First-principles data

HSE06 predicts that rhombohedral PtRuSr₈O₁₂ [R3̄] has a net magnetic moment of 0.09 μB/atom. LDA gives cubic MnTlBr₃ [Pm3̄m] a net magnetic moment of 0.00 μB/atom. PBEsol predicts that GaMnIr2 [P4/mmm] (spins 120° spiral) has a net magnetic moment of 0.00 μB/atom. PBEsol predicts that NiNb2O6 [P-421m] has a net magnetic moment of 0.22 μB/atom. r²SCAN gives tetragonal Mn₂CaP₂ [I4/mmm] ((001)-plane biaxial strain: -1%) a net magnetic moment of 0.62 μB/atom. LAK predicts that monoclinic CrAgTe₂ [Cm] (remark: not the ground state) has a net magnetic moment of 0.00 μB/atom. LDA predicts that cubic Co (cobalt) [Pm3̄n] has a net magnetic moment of 1.58 μB/atom. Measurements on Co (hexagonal, P63/mmc) find a saturation moment per atom of 1.71 μB (low temperature). r²SCAN gives Ni3In [P63/mmc] a net magnetic moment of 0.22 μB/atom. r²SCAN predicts that monoclinic FeTiTa₄ [C2/m] has a net magnetic moment of 0.08 μB/atom. HSE06 predicts that orthorhombic InAlGa₂Mn₂ [Amm2] has a net magnetic moment of 0.98 μB/atom. LDA (VWN) gives tetragonal Pd₂USi₂ [I4/mmm] ((001)-plane biaxial strain: +3.6%) a net magnetic moment of 0.00 μB/atom. SOGGA predicts that orthorhombic NiPdPt₄ [Cmmm] has a net magnetic moment of 0.22 μB/atom. PBEsol predicts that tetragonal SnFe₆Si [P4/mmm] (+2.4% strain applied along the [110] axis) has a net magnetic moment of 1.39 μB/atom. r²SCAN predicts that tetragonal Cu₅NiPt₄ [P4/mmm] ((001)-plane biaxial strain: +1%) has a net magnetic moment of 0.07 μB/atom. r²SCAN gives C10H10FeN4O10 [P-1] (at 1.5 GPa) a net magnetic moment of 0.11 μB/atom. r2SCAN+rVV10 gives β-manganese pyrovanadate a net magnetic moment of 0.91 μB/atom. r²SCAN predicts that LiUFe4Sb4 [Cmmm] has a net magnetic moment of 1.30 μB/atom. PBEsol gives Fe6Co [R-3m] (at 1.5 GPa) a net magnetic moment of 2.23 μB/atom. r²SCAN gives tetragonal Ga₃Co₂Fe [P4/mmm] ((001)-plane biaxial strain: +3%) a net magnetic moment of 0.47 μB/atom. rVV10 gives monoclinic PtVSe₂Te₂ [Cm] (120° spiral magnetic order) a net magnetic moment of 0.00 μB/atom. LDA predicts that rhombohedral BiOsCa₂O₆ [R3̄] (-3% (0001) biaxial strain, out-of-plane dimension fixed) has a net magnetic moment of 0.24 μB/atom. PBEsol gives monoclinic Mn₄PAs₃ [Pm] (+2.4% strain applied along the [001] axis) a net magnetic moment of 0.76 μB/atom. PBEsol predicts that tetragonal InCo₂MnN [P4/mmm] (-0.8% strain applied along the [001] axis) has a net magnetic moment of 0.65 μB/atom. PBEsol gives MnB4 [Pnnm] (+3% biaxial strain in the (100) plane, other dimensions held) a net magnetic moment of 0.12 μB/atom. LDA gives rhombohedral Fe₃Ge₂ [R3̄m] (FM configuration) a net magnetic moment of 0.92 μB/atom. As measured, Fe1.5Ge (alloy, Ni2In type, P63/mmc) has a saturation moment per atom of 0.84 μB. PBEsol+SOC predicts that cubic AlRuSr₂Se₆ [Fm3̄m] has a net magnetic moment of 0.16 μB/atom. r²SCAN gives Ta2Co3Ir [R-3m] a net magnetic moment of 0.77 μB/atom. r²SCAN predicts that trigonal CrCsSO₆ [P312] (in the CsMoSO₆ lattice) has a net magnetic moment of 0.11 μB/atom. rSCAN predicts that hexagonal IrFeAs [P6̄2m] has a net magnetic moment of 0.97 μB/atom. LDA gives Ba2CuFeO3S [P4/nmm] a net magnetic moment of 0.56 μB/atom. LDA (VWN) predicts that cubic Rh₂CrS₄ [Fd3̄m] has a net magnetic moment of 0.00 μB/atom. PBEsol gives FeCo3Pd3 [Imm2] (at 12 GPa) a net magnetic moment of 1.27 μB/atom.